Computed values

r²SCAN gives W self-diffusion along the Σ5 (001) twist grain boundary in bcc W (remark: this method missed its lab check) an activation energy including any defect formation (along [310]) of 2.39 eV, an activation energy including any defect formation (along [-130]) of 2.39 eV and an activation energy in the easiest direction minus the bulk's of -3.10 eV.
GGA-PBEsol predicts that intergranular diffusion of Ir along the Σ5 (310)[001] symmetrical tilt boundary in fcc Rh (remark: the same calculation in r2SCAN missed its lab check; may depend on the cell's width) has an activation energy including any defect formation (along [1-30]) of 1.69 eV, an activation energy in the easiest direction minus the bulk's of -2.82 eV and an activation energy in the easiest direction minus the bulk's, plus the segregation energy of -2.87 eV.
r²SCAN gives Mg diffusion in bulk fcc Ir (remark: this method missed its lab check) an activation energy including any defect formation of 4.26 eV.
r²SCAN predicts that O diffusion along the Σ27 (115)[1-10] symmetric tilt grain boundary in fcc Cu (remark: this method missed its lab check) has an activation energy including any defect formation (along [1-10]) of 0.39 eV, an activation energy including any defect formation (along [55-2]) of 1.27 eV, an activation energy in the easiest direction minus the bulk's of -0.21 eV and an activation energy in the easiest direction minus the bulk's, plus the segregation energy of -1.00 eV.
RPBE gives Pd diffusion along the [1-210] symmetric tilt boundary with a (10-11) boundary plane in hcp Ru (remark: the same calculation in r2SCAN missed its lab check) an activation energy including any defect formation (along [1-210]) of 3.46 eV, an activation energy including any defect formation (along [10-1-2]) of 4.04 eV, an activation energy in the easiest direction minus the bulk's of -1.16 eV and an activation energy in the easiest direction minus the bulk's, plus the segregation energy of -1.30 eV.
r²SCAN gives S diffusion along the coherent interface of Ir(111) with Ru(0001) (matched at 1:1 surface cells, rotated by 0°, Ru strained by 0.5% and 0.5%) (remark: this method missed its lab check; an idealized interface) an activation energy including any defect formation (along [-101]) of 2.75 eV, an activation energy including any defect formation (along [1-21]) of 2.75 eV, an activation energy in the easiest direction minus the bulk's of 0.04 eV and an activation energy in the easiest direction minus the bulk's, plus the segregation energy of -0.20 eV.
RPBE predicts that nitrogen migration along a Σ5 [001](210) symmetric tilt grain boundary of bcc-Mo (remark: the same calculation in r2SCAN missed its lab check; may depend on the cell's width) has an activation energy including any defect formation (along [001]) of 0.84 eV, an activation energy in the easiest direction minus the bulk's of 0.15 eV and an activation energy in the easiest direction minus the bulk's, plus the segregation energy of -1.91 eV.
RPBE predicts that H diffusion along the coincidence interface of Ru(0001) with N-terminated WC-type TaN(0001) (matched at 16:13 surface cells, rotated by 13.9°, TaN strained by 2.2% and 2.2%) (remark: the same calculation in r2SCAN missed its lab check; an idealized interface) has an activation energy including any defect formation (along [2-1-10]) of 0.65 eV, an activation energy including any defect formation (along [01-10]) of 0.65 eV, an activation energy in the easiest direction minus the bulk's of 0.15 eV and an activation energy in the easiest direction minus the bulk's, plus the segregation energy of 0.16 eV.
GGA-PBEsol gives O diffusion along the coincidence interface of Ir(111) with β-Si3N4(0001) (matched at 25:3 surface cells, rotated by 30°, Si3N4 strained by 3.2% and 3.2%) (remark: the same calculation in r2SCAN missed its lab check; an idealized interface; metastable, as the host can rebuild around the defect; some host atoms leave their sites in the lowest form) an activation energy including any defect formation (along [-101]) of 2.31 eV, an activation energy including any defect formation (along [1-21]) of 2.31 eV, an activation energy in the easiest direction minus the bulk's of -0.34 eV and an activation energy in the easiest direction minus the bulk's, plus the segregation energy of -4.19 eV.
RPBE predicts that N diffusion along the Σ7 (321)[-111] symmetric tilt grain boundary in bcc Ta (remark: the same calculation in r2SCAN missed its lab check) has an activation energy including any defect formation (along [-111]) of 1.26 eV, an activation energy including any defect formation (along [1-45]) of 1.95 eV, an activation energy in the easiest direction minus the bulk's of -0.13 eV and an activation energy in the easiest direction minus the bulk's, plus the segregation energy of -0.45 eV.
GGA-PBEsol predicts that Al diffusion along the coincidence interface between Rh (111) and the (0001) face of β-Si3N4 (matched at 25:3 surface cells, rotated by 30°, Si3N4 strained by 2% and 2%) (remark: the same calculation in r2SCAN missed its lab check; an idealized interface) has an activation energy including any defect formation (along [-101]) of 2.68 eV, an activation energy including any defect formation (along [1-21]) of 2.68 eV, an activation energy in the easiest direction minus the bulk's of -1.13 eV and an activation energy in the easiest direction minus the bulk's, plus the segregation energy of -1.52 eV.
r²SCAN predicts that Nb self-diffusion along the Σ5 (310)[001] symmetric tilt grain boundary in bcc Nb (remark: this method missed its lab check) has an activation energy including any defect formation (along [001]) of 0.15 eV.
GGA-PBEsol predicts that S diffusion along the coincident-site Rh(111)/Al2O3(0001) heterointerface (Al-terminated α-Al2O3) (matched at 3:1 surface cells, rotated by 30°, Al2O3 strained by -2.2% and -2.2%) (remark: the same calculation in r2SCAN missed its lab check; an idealized interface; the cell's two interfaces act on each other across the thin layer) has an activation energy including any defect formation (along [-101]) of 1.83 eV, an activation energy including any defect formation (along [1-21]) of 1.83 eV, an activation energy in the easiest direction minus the bulk's of -0.67 eV and an activation energy in the easiest direction minus the bulk's, plus the segregation energy of -1.93 eV.
r²SCAN predicts that P diffusion along the coincidence interface of Ir(111) with Si-terminated 3C-SiC(111) (matched at 4:3 surface cells, rotated by 30°, SiC strained by 1.9% and 1.9%) (remark: this method missed its lab check; an idealized interface) has an activation energy including any defect formation (along [-101]) of 2.93 eV, an activation energy including any defect formation (along [1-21]) of 2.93 eV, an activation energy in the easiest direction minus the bulk's of 0.80 eV and an activation energy in the easiest direction minus the bulk's, plus the segregation energy of -0.68 eV.
r²SCAN predicts that O diffusion along the coincidence interface of Mo(110) with TiN(001) (matched at 12:10 surface cells, rotated by 26.2°, TiN strained by -1.9% and -4.1%) (remark: this method missed its lab check; an idealized interface) has an activation energy including any defect formation (along [-111]) of 1.27 eV and an activation energy including any defect formation (along [1-12]) of 1.27 eV.
r²SCAN predicts that in-plane Au diffusion at the Rh(111)/TiN(111) coincidence interface (Ti-terminated TiN) (matched at 16:13 surface cells, rotated by 13.9°, TiN strained by -0.4% and -0.4%) (remark: this method missed its lab check; an idealized interface; metastable, as the host can rebuild around the defect) has an activation energy including any defect formation (along [-101]) of 3.11 eV, an activation energy including any defect formation (along [1-21]) of 3.11 eV, an activation energy in the easiest direction minus the bulk's of -0.33 eV and an activation energy in the easiest direction minus the bulk's, plus the segregation energy of -0.66 eV.
r²SCAN gives In diffusion along the coincidence interface between Cu (111) and the (0001) face of β-Si3N4 (matched at 9:1 surface cells, rotated by 0°, Si3N4 strained by -0.3% and -0.3%) (remark: this method missed its lab check; an idealized interface) an activation energy including any defect formation (along [-101]) of 1.66 eV, an activation energy including any defect formation (along [1-21]) of 1.66 eV, an activation energy in the easiest direction minus the bulk's of -0.03 eV and an activation energy in the easiest direction minus the bulk's, plus the segregation energy of -0.45 eV.
RPBE gives H diffusion along the coincidence interface of Mo(110) with Ru(0001) (matched at 15:16 surface cells, rotated by 24.7°, Ru strained by 3% and 0.9%) (remark: the same calculation in r2SCAN missed its lab check; an idealized interface) an activation energy including any defect formation (along [-111]) of 0.46 eV, an activation energy including any defect formation (along [1-12]) of 0.46 eV, an activation energy in the easiest direction minus the bulk's of 0.30 eV and an activation energy in the easiest direction minus the bulk's, plus the segregation energy of -0.17 eV.